compound; functional; remark; result
splitting of surface-bound MoN into adsorbed molybdenum and nitrogen atoms on Mo(110); harmonic transition-state theory on r2SCAN+rVV10//rev-vdW-DF2; the same calculation in rev-vdW-DF2 missed its lab check on barriers; "log10(kf/s⁻¹) at 200 °C 7.8; log10(kf/s⁻¹) at 300 °C 8.7; log10(kf/s⁻¹) at 400 °C 9.4; 300 °C reverse rate constant per site at unit coverages, log10(k/s⁻¹) 8.5"
SiClI2* → SiClI* + I* step on the Si-terminated IrSi(011) slab (axes b < a < c); harmonic transition-state theory on r2SCAN+rVV10//rev-vdW-DF2; the same calculation in rev-vdW-DF2 missed its lab check on barriers; "log10(kf/s⁻¹) at 200 °C 12.3; log10(kf/s⁻¹) at 300 °C 12.3; log10(kf/s⁻¹) at 400 °C 12.4; 300 °C reverse rate constant per site at unit coverages, log10(k/s⁻¹) 5.1"
the reaction Ru(C2H5)F4* + H* → RuF4* + C2H6* on Al-terminated RuAl(100); harmonic transition-state theory on RPBE//rev-vdW-DF2; "the saddle is only one stage's, and another may be higher; a much lower path may exist; DFT didn't follow the whole path"; "log10 of the forward rate constant in site⁻¹ s⁻¹ at 200 °C and unit coverages -2.6; log10 of the forward rate constant in site⁻¹ s⁻¹ at 300 °C and unit coverages 0.1; log10 of the forward rate constant in site⁻¹ s⁻¹ at 400 °C and unit coverages 2.0; 300 °C reverse rate constant per site at unit coverages, log10(k/s⁻¹) -4.3"
the reaction Ti(N(CH3)2)Cl* → TiCl* + N(CH3)2* on Al-terminated γ-TiAl(110); harmonic transition-state theory on r2SCAN+rVV10//rev-vdW-DF2; "the same calculation in rev-vdW-DF2 missed its lab check on barriers; the energy of spin polarization is rev-vdW-DF2's; the slab's lower magnetic state isn't used"; "log10(kf/s⁻¹) at 200 °C -0.6; log10(kf/s⁻¹) at 300 °C 1.7; log10(kf/s⁻¹) at 400 °C 3.2; 300 °C reverse rate constant per site at unit coverages, log10(k/s⁻¹) 8.9"
RuHCl(CO)3* + H* → RuCl(CO)3* + H2* on Ru(0001); harmonic transition-state theory on RPBE//rev-vdW-DF2; "a ligand is bound by another atom than usual; only an estimate, as no saddle converged"; "log10 of the forward rate constant in site⁻¹ s⁻¹ at 200 °C and unit coverages 7.0; log10 of the forward rate constant in site⁻¹ s⁻¹ at 300 °C and unit coverages 8.5; log10 of the forward rate constant in site⁻¹ s⁻¹ at 400 °C and unit coverages 9.5"
CH3CH2OH* + F* → CH3CH2O* + HF* on Rh(111); harmonic transition-state theory on optB88-vdW//rev-vdW-DF2; "the same calculation in rev-vdW-DF2 missed its lab check on barriers; a lower minimum lies just before the saddle"; "log10 of the forward rate constant in site⁻¹ s⁻¹ at 200 °C and unit coverages 12.9; log10 of the forward rate constant in site⁻¹ s⁻¹ at 300 °C and unit coverages 13.0; log10 of the forward rate constant in site⁻¹ s⁻¹ at 400 °C and unit coverages 13.0"
Br atom transfer from adsorbed SiBr4 to the Si-terminated TaSi2(10-12) surface, leaving SiBr3*; harmonic transition-state theory on optB88-vdW//rev-vdW-DF2; the same calculation in rev-vdW-DF2 missed its lab check on barriers; "log10(kf/s⁻¹) at 200 °C 8.7; log10(kf/s⁻¹) at 300 °C 9.4; log10(kf/s⁻¹) at 400 °C 9.9; 300 °C reverse rate constant per site at unit coverages, log10(k/s⁻¹) -1.9; log10 of the reactive sticking coefficient at 300 °C -2.0"
CH3CC* + O* → CH2CC* + OH* on W(110); harmonic transition-state theory on optB88-vdW//rev-vdW-DF2; the same calculation in rev-vdW-DF2 missed its lab check on barriers; "log10 of the forward rate constant in site⁻¹ s⁻¹ at 200 °C and unit coverages -5.1; log10 of the forward rate constant in site⁻¹ s⁻¹ at 300 °C and unit coverages -2.0; log10 of the forward rate constant in site⁻¹ s⁻¹ at 400 °C and unit coverages 0.2; 300 °C reverse rate constant per site at unit coverages, log10(k/s⁻¹) 10.5"